Calculated properties

amorphous InGaZnO4 (cooled at 3 K/ps), O atom (of a hydroxyl; neighbours In at 2.13 Å (which has 6 O), Zn at 2.29 Å (5 O), In at 2.35 Å (6 O); H at 1.002 Å; 1.0 Å from the defect) at interstitial H (charge -1; as a hydroxyl; nearest metals Ga at 2.4 Å, Zn at 2.6 Å, Ga at 2.6 Å, In at 2.7 Å and In at 2.9 Å); LAK on r2SCAN geometries (remark: such values missed their lab check; a learned potential made the glass; metals trap two of the electrons, and in HSE06 such forms are almost never as stable as charge +1; includes a lasting rearrangement of the glass); ¹⁷O quadrupolar coupling constant C_Q: -3.33 MHz; EFG asymmetry parameter η: 0.17